DFT results

Q: What does PET-OMat-S (machine-learned potential) give for CoIr3Ge2 (P3m1, No. 156)?
A: The volume is 14 Å³ per atom.

Q: What does SevenNet-0 (machine-learned potential) give for Ti2CoAl2 (R3m)?
A: The volume is 15 Å³ per atom.